DFT results

YAgSeS (P3m1) (+1% biaxial strain in (0001), no Poisson relaxation) was studied in HSE06, where its calculated band-gap energy equals 2.63 eV.
LuTlTe2 (R-3m) was studied in PBE0@PBE, where its calculated band-gap energy equals 1.43 eV.
PtAuAgZn (P4mm) was studied in HSE03+SOC, where its calculated band-gap energy equals 0.00 eV.
Ag2ZnSiSTe3 (Cm) was studied in TM, where its calculated band-gap energy equals 0.44 eV.
Within DD-r2SCANH, Al2SnSi3O11 (P1) is found to have a calculated band-gap energy of 6.74 eV.
Within HSE06, LaYGa2Si2 (P-3m1) is found to have a calculated band-gap energy of 0.00 eV.
KAgTl2O2 (Cm) (lattice fixed to that of KNaTl2O2) was studied in HSE06, where its calculated band-gap energy equals 1.26 eV.
Al2Ga2SnAs2Se (C2) was studied in HSE06, where its calculated band-gap energy equals 1.36 eV.
Within HISS, Zr2PbGeS6Se2 (Cm) (+1% biaxial strain in (100), no Poisson relaxation) is found to have a calculated band-gap energy of 1.42 eV.
Zn4SSe3 (I-42m) was studied in WC, where its calculated band-gap energy equals 1.32 eV.
Within WC, TaSiP (P4/nmm) is found to have a calculated band-gap energy of 0.00 eV.
Within HSE12, MnCo (Pmma) is found to have a calculated band-gap energy of 0.00 eV.